crystal, system, theory, remark, result
AlN(10-10) at zero adsorbate coverage, "etch step *NH2 + *NH → *N + NH3(g) (NH3 forming from NH2 and a neighbouring NH; once the site has reacted with 3 HCl), 0.93 nm² cell", rev-vdW-DF2//r²SCAN+rVV10, not checked against measurements; the initial surface may have a lower form, activation barrier 2.96 eV; reverse barrier (from the adsorbed products) 0.29 eV
H-terminated Si0.5Ge0.5(100)-(2×1) surface with one H per dimer atom, "etch step (*Ge)2Ge(OH)2 + H2O(g) → (*Ge)Ge(OH)3 + *GeH (H2O breaking the Ge-Ge back bond; once the site has reacted with 1 H2O), 1.22 nm² cell", RPBE//r²SCAN+rVV10, r2SCAN+rVV10 missed its lab check on barriers; one random arrangement of the alloy, activation barrier (from the adsorbed state) 1.54 eV; transition-state energy (relative to the separated reactants) 1.36 eV; reverse barrier 0.75 eV
"hydroxylated MgO(111), with 13.1 bridging OH per nm²", "reaction O-H* + InMe3 → O-InMe2* + CH4 (first ligand exchange), 0.91 nm² cell", rev-vdW-DF2//r²SCAN+rVV10, r2SCAN+rVV10 missed its lab check on barriers, "activation barrier (from the adsorbed state) 0.83 eV; transition-state energy (relative to the separated reactants) -0.12 eV; reverse barrier (from the adsorbed products) 1.31 eV; overall barrier (largest rise from any state to a later one, desorption included) 0.83 eV"
amorphous HfO2 with 6.7 OH per nm², "reaction O-H* + Hf(OtBu)4 → O-Hf(OtBu)3* + tBuOH (Hf(OtBu)4 = tetrakis(tert-butoxo)hafnium) at a full inhibitor layer of butanethiol (bound by BuSH + OH* → C4H9S* + H2O; 3.3 per nm²), less one molecule per cell,, 1.19 nm² cell", rev-vdW-DF2//r²SCAN+rVV10, not checked against measurements; an unconfirmed saddle; crowded by its periodic images; one patch of a glass that a learned potential made, activation barrier (from the adsorbed state) 0.51 eV
"Si(100)-(2×1), with one H on each dimer atom, carrying the product of Mo(CO)6 → Mo(CO)5* + CO", "reaction Mo(CO)5* + H2 → Mo(CO)4(H2)* + CO, 1.18 nm² cell", ωB97M-V//r²SCAN+rVV10, not checked against measurements; a lower path may exist; the ligand could probably leave far faster unaided, activation barrier (from the adsorbed state) 1.40 eV; transition-state energy (relative to the separated reactants) 1.30 eV
"OH-terminated SiO2(101) (α-cristobalite, single silanols, 4.9 OH nm⁻²)", "etch step (*O)3SiF + CF2(g) → (*O)2SiF-CF2-*O (CF2 inserting into the Si-O back bond), 1.63 nm² cell", r²SCAN+rVV10, this method missed its lab check on barriers, activation barrier (from the adsorbed state) 0.71 eV; transition-state energy (relative to the separated reactants) 0.29 eV; reverse barrier 1.12 eV
fluorinated wurtzite ZnO (10-10) surface with an F coverage of 11.9 nm⁻², "ligand transfer F* + Hacac → acac* + HF, which hands acac to a top Zn atom (originally bonded to 4 F and 1 O), 1.34 nm² cell", RPBE//r²SCAN+rVV10, "r2SCAN+rVV10 missed its lab check on barriers; a higher saddle may lie on the way; the surface is metastable, as it has a lower form", "activation barrier (from the adsorbed state) 0.80 eV; transition-state energy (relative to the separated reactants) 1.08 eV; reverse barrier (from the adsorbed products) 0.00 eV; overall barrier (largest rise from any state to a later one, desorption included) 1.08 eV"
ZrSiO4 glass, "reaction Si-O + H2O → Si-OH + H-O of one molecule with one Si-O bond, at one 1.62 Å bond picked for a low product, with the attacked Si bonded to 4 O, and the leaving O to 1 Si and 2 Zr at angles of 90° and 171° to the bond", r²SCAN on r²SCAN+rVV10 geometries, "barely checked against measurements; a learned potential made the glass; other bonds change too; probably about 0.2 eV too low, to judge by coupled cluster on molecules; the search is unsure in glasses with a metal; includes the molecule's move from another atom, where it may react more easily; the attacked bond doesn't fully break; a higher saddle may lie on the way", activation barrier (from the molecule's lowest state beside the bond) 0.95 eV
"otherwise H-covered Si(001)-2×1, with one C atom just under the site", "reaction SiHCl3(g) → SiHCl2* + Cl* (dissociative adsorption) at the two atoms of one dimer (bare Si and bare Si), 2.36 nm² cell", RPBE//r²SCAN+rVV10, r2SCAN+rVV10 missed its lab check on barriers, activation barrier (from the adsorbed state) 0.26 eV; transition-state energy (relative to the separated reactants) 0.46 eV; reverse barrier 2.07 eV; overall barrier (largest rise from any state to a later one) 0.46 eV
clean β-Ga2O3(010), "ligand transfer O* + SiF4 → O-SiF3* + F*, which hands F to a top Ga atom (originally bonded to 3 O), 1.37 nm² cell", HSE06-D3(BJ)//r²SCAN+rVV10, "not checked against measurements; a higher saddle may lie on the way; the saddle covers only a later part of the step; the surface is metastable, as it has a lower form", activation barrier (from the adsorbed state) 0.16 eV; transition-state energy (relative to the separated reactants) -1.84 eV
bare molybdenum(110), "reaction Mo(NMe2)4 → C8H23MoN4* + H* (by C-H scission; Mo(NMe2)4 = tetrakis(dimethylamido)molybdenum) at a full inhibitor layer of bis(dimethylamino)dimethylsilane (bound by SiMe2(NMe2)2 → SiC6H17N2* + ½ H2; 2.0 per nm²), 1.54 nm² cell", optB88-vdW//r²SCAN+rVV10, "not checked against measurements; its electronic state is in doubt; the inhibitors move aside, over an unknown barrier", activation barrier (from the adsorbed state) 1.61 eV
clean Si(001)-2×1, "reaction AsH3(g) → AsH2* + H* (dissociative adsorption; AsH2 goes to the Si atom and H to the Sb atom) at the two atoms of one dimer (bare Si and bare Sb), 2.36 nm² cell", rev-vdW-DF2//r²SCAN+rVV10, r2SCAN+rVV10 missed its lab check on barriers; a barrierless path may exist; a lower path may exist; the adsorbed state is at another site, activation barrier (from the adsorbed state) 1.09 eV